DFT results

At the HSE level, MoTiBi2O8 in C2, #5 shows a theoretical band gap of 2.78 eV. In the lab, NaBO2 (hexagonal, R-3c) shows a density of 2.464 g/cm³. At the r²SCAN level, NaBO2 (sodium metaborate) in R-3c, #167 shows a density of 1.57 g/cm³, an energy above competing phases of 98 meV/atom and a cohesive energy of 5.57 eV/atom. At the GGA-PBE level, RbHf2SbS3 in Pm shows a theoretical band gap of 0.00 eV. At the r²SCAN+rVV10 level, InTeCl (indium telluride chloride) in C2/m, #12 shows a hole mass in the heaviest direction of 3.78 mₑ, a holes' distance to the next band at their edge of 0.44 eV, an electrons' least distance to the next band, among the states near their edge of 1.75 eV and a holes' least distance to the next band, among the states near their edge of 0.10 eV.